Simulation summary

## orthorhombic Ru3Rh (#44)
PET-OMat-S (machine-learned potential) results
formation energy per atom: 0.0 eV per atom

## monoclinic InGaAlSb3 (#6)
rSCAN results
remark: doubtful: it includes the strain energy of another functional's geometry
formation energy per atom: -0.2 eV per atom

## orthorhombic TiTaAl4 (#38)
SevenNet-l3i5 (machine-learned potential) results
formation energy per atom: -0.4 eV per atom

## tetragonal HfCoNiSi2 (#119)
PBE results
formation energy per atom: -0.7 eV per atom

## Te4Se5 (P1)
r2SCAN results
remark: doubtful: it includes the strain energy of another functional's geometry
formation energy per atom: 0.0 eV per atom

## orthorhombic W5Mo (#65)
PET-OMAD-S (machine-learned potential) results
formation energy per atom: 0.0 eV per atom

## orthorhombic Ru2CuAl (#31)
PBEsol results
formation energy per atom: -0.1 eV per atom

## orthorhombic MgZnSn2O6 (#26)
r2SCAN results
remark: doubtful: it includes the strain energy of another functional's geometry
formation energy per atom: -2.0 eV per atom

## alpha-quartz SiO2 (P3221)
PBEsol results
formation energy per atom: -2.8 eV per atom
lab value: formation enthalpy = -910.7 kJ/mol (alpha quartz, single crystal, 298.15 K)

## monoclinic WMoTe4 (#8), free-standing 2D crystal, number of layers: 1
SevenNet-0+D3(BJ) (machine-learned potential) results
formation energy per atom: -0.1 eV per atom

## monoclinic Li2ZrO3
PBE results
formation energy per atom: -2.8 eV per atom
lab value: formation enthalpy = -1760.2 kJ/mol, or -3.0405 eV/atom (298.15 K)

## Pb4SnS4Se (I4mm)
vdW-DF results
remark: doubtful: it includes the strain energy of another functional's geometry
formation energy per atom: -0.7 eV per atom